* (0001)-oriented AlN with three-quarters of a monolayer of fluorine atoms, referenced to the topmost aluminum layer, surface Al atom (bonded to 3 N and F; 1.8 Å below the adsorbate-free surface's top heavy atom) beside intact adsorbed BCl3, adsorbed at a surface density of 1.00 × 10¹⁴ per cm²: HSE06 ΔSCF on r²SCAN+rVV10 geometries (remark: its lab check passed, but had no case like this; the slab has an unscreened polarization field; the slab's own field lowers the top's lines by roughly 0.55 eV against the substrate's; a bond of the surface opens) core-level Al 2p3/2 binding-energy shift (relative to the substrate's own line) 0.95 eV
* a-Al₂O₃ with OH coverage of 7.2 nm⁻², surface Al atom (bonded to 5 O, and to N of the adsorbate; 1.9 Å below the adsorbate-free surface's top heavy atom) beside intact adsorbed (3-aminopropyl)triethoxysilane, adsorbed at a surface density of 0.45 × 10¹⁴ per cm²: r²SCAN ΔSCF on r²SCAN+rVV10 geometries (remark: its lab check passed, but had no case like this; one small patch, and a learned potential made the glass; the surface is metastable, as it has a lower form) core-level Al 2p3/2 binding-energy shift (relative to the substrate's own line) 0.39 eV, initial-state part of the Al 2p3/2 shift (relative to the substrate's own line) 0.34 eV, final-state (screening) part of the Al 2p3/2 shift (relative to the substrate's own line) 0.05 eV